Simulation summary

Crystal	Space group	Case	Functional	Remark	Result
CaTi4S8	R-3m	-	DFT (LDA)	-	density of states within about 0.4 eV of the Fermi level 0.464 states/eV per atom
Mn3AgZn4	Cmmm	keeping the Mn3CuZn4 lattice	DFT-PBEsol	-	density of states within about 0.2 eV of the Fermi level 0.640 states/eV per atom; spin polarisation near the Fermi level -46.39 %; largest spin moment on one atom 2.772 μB
cubic potassium bromoplatinate	Fm-3m	-	DFT-PBE	-	mean electron mass 0.49 electron masses
HfTa2NbC4	P2/m	[010]–[001] shear strain: +1.5%	PET-OMAD-S (machine-learned potential)	doubtful: a label or description may not fit the structure that was computed	energy relative to the unstrained cell 1.254 meV/atom; shear stress 2.389 GPa